DFT results

Q: What does PBE0-D3(BJ) give for the gas-phase reaction AlMe2(O2CH) → AlMe2 + O2CH (remark: not checked against measurements)?
A: The bond dissociation enthalpy at 298 K is 552.7 kJ mol⁻¹ and the ΔS_rxn at 298 K and 1 bar is 189 J/(mol K).